DFT results

Calculations on F on O's site next to interstitial O in α-Al2O3 (R-3c) with r²SCAN (remark: F_O–O_i(-1) has rearranged away from the named sites) yield a binding energy Eb for (F_O–O_i)^-1 from F_O^+1 + O_i^-2 (positive = bound) of 3.73 eV.
With HSE06, we obtain for the (1 0 0) face of orthorhombic perovskite strontium hafnate (Pnma) (terminated by 2 O, with SrO beneath, from the bulk band edges) an ionization potential (IP) of 7.3 eV.
With HSE06, we obtain for a F vacancy defect (Vac_F) in SrBiSe2F (P4/nmm) (remark: By its imaginary polar vibration the perfect crystal would distort at 0 K, and these numbers are for the undistorted form) a charge-state transition level (+1/0) referenced to the VBM of 1.00 eV and a charge-state transition level (+1/0) under the CBM of 0.00 eV.
With r²SCAN, we obtain for a chemically disordered alloy of ZnSi0.625Ge0.375N2 (Pna21) a mean first-shell distance R for Si–N pairs of 1.75 angstrom and a mean first-shell distance R for Ge–N pairs of 1.85 angstrom.
Calculations on a neutral La vacancy defect (Vac_La) in LaPtIn (P-62m) (La-rich limit) with r²SCAN yield a defect formation energy of 3.6 eV.
With RPA+ on HSE06's orbitals, we obtain for K_i migration in ordered zinc-blende Si0.5Ge0.5 (+1 charge state) a three-dimensional diffusion barrier of 1.51 eV.
Calculations on the (0 1 1) face of MnU2N3 (Immm) (terminated by a half layer of Mn, with N beneath) with r²SCAN yield an E_vac − EF of 3.5 eV.
Calculations on Si on the Sn site (Si_Sn) in Be2SnSiAs4 (I-4) (at the chemical potential limit most favorable to the defect) with r²SCAN with HSE06 band edges yield a formation energy at the VBM for charge state 0 of 0.03 eV.
Calculations on the (0 1 0) face of Al10Ge2O19 (Cmc21) (AlO2-terminated, with Al beneath, from the bulk band edges) with r²SCAN yield an ionization potential (IP) of 7.8 eV.
Calculations on the (2 0 -1) face of FeTaTe3 (P21/m) (Te-terminated, with Ta, Te and Fe beneath) with r²SCAN+rVV10 yield a γ_surf of 0.4 J/m^2.
With r²SCAN with HSE06 band edges, we obtain for a Cs vacancy defect (Vac_Cs) in Cs2UO2(P2O7) (Pmmn) (Wyckoff 4f, x = 0.57, y = 0.25, z = 0.49, most favourable chemical potentials for this defect) (remark: further charges may be stable) a formation energy at the VBM for charge state 0 of 1.65 eV and a formation energy at the VBM for charge state -1 of 3.24 eV.
Calculations on the (11-20) face of Ba4PtO6 (R-3c) (terminated by 2 Ba, with 2 O beneath, from the bulk band edges) with r²SCAN yield an ionization potential (IP) of 2.7 eV.
With r²SCAN, we obtain for the (11-21) face of Hf3IrCu2Al3 (P-62m) (IrAl-terminated, with Hf beneath and, on the other side, terminated by 2 Cu, with 2 Hf beneath) an avg. surface energy γs of 2.01 J/m^2 and a directionally averaged mean tensile surface stress f of 1.6 N/m.
Calculations on PN2H (phospham) (P212121) with r²SCAN yield a convex hull distance ΔE_hull of 0.0 meV/atom, an energy of cohesion of 4.30 eV/atom and a mass density of 2.57 g/cm³.
Calculations on a neutral P vacancy defect (Vac_P) in α-chromium phosphate (8g (0.25, 0.57, 0.25), phosphorus-rich growth) with r²SCAN+U yield a defect formation energy of 11.0 eV.
Calculations on Ge on the P site (Ge_P) in Ca4GeP4 (P42/nmc) with r²SCAN with HSE06 band edges (remark: further charges may be stable) yield a charge-state transition level (+3/+1) referenced to the VBM of 0.27 eV, a charge-state transition level (+3/+1) under the CBM of 0.54 eV, a charge-state transition level (+1/0) referenced to the VBM of 0.29 eV and a charge-state transition level (+1/0) under the CBM of 0.51 eV.